| Formula | Space group | Theory | Result |
|---|---|---|---|
| SnMnCu2SeS3 | Cm, monoclinic | r²SCAN | elastic constant (C46) 0.0 GPa |
| La3AsTe2 | C2/m, monoclinic | r²SCAN+rVV10 | elastic constant (C46) 23.8 GPa |
| Sn2P2S6 | P21/c | r²SCAN | elastic constant (C44) 20.2 GPa; elastic constant (C55) 16.6 GPa; elastic constant (C66) 13.3 GPa; elastic constant (C15) -2.6 GPa; elastic constant (C25) 1.2 GPa; elastic constant (C35) 2.2 GPa |
| Cu2WO5 | C2/m | r²SCAN | elastic constant (C44) 16.2 GPa; elastic constant (C55) 48.6 GPa; elastic constant (C66) 24.0 GPa; elastic constant (C15) 26.1 GPa; elastic constant (C25) 25.4 GPa; elastic constant (C35) 55.8 GPa |
| fergusonite-type TaEuO4 | - | r²SCAN | elastic constant (C44) 64.6 GPa; elastic constant (C55) 83.1 GPa; elastic constant (C66) 64.6 GPa; elastic constant (C15) 13.7 GPa; elastic constant (C25) -2.5 GPa; elastic constant (C35) -23.1 GPa |
| Hf2CN4 | P-3m1, trigonal | r²SCAN | elastic constant (C11) 236 GPa; elastic constant (C12) 166 GPa; elastic constant (C13) 117 GPa; elastic constant (C33) 345 GPa; elastic constant (C44) 14.1 GPa; elastic constant (C14) -2.7 GPa |
| ZnNi3La4 | Pmm2, orthorhombic | r²SCAN | elastic constant (C11) 69.0 GPa; elastic constant (C12) 36.9 GPa; elastic constant (C13) 47.5 GPa; elastic constant (C22) 78.1 GPa; elastic constant (C23) 47.3 GPa; elastic constant (C33) 50.7 GPa |
| PdFeY2C | P4/mmm, tetragonal | r²SCAN | elastic constant (C11) 206 GPa; elastic constant (C12) 57.6 GPa; elastic constant (C13) 39.6 GPa; elastic constant (C33) 284 GPa; elastic constant (C44) 33.6 GPa; elastic constant (C66) 45.2 GPa |